First-principles data

RPBE run on Al at the Σ9 (221)[1-10] symmetric tilt grain boundary in fcc Cu, one solute atom per 0.77 nm² (remark: the same calculation in r2SCAN missed its lab check) finished: segregation energy at the most stable site, relative to a substitutional site in bulk Cu (negative = favorable segregation) = -0.01 eV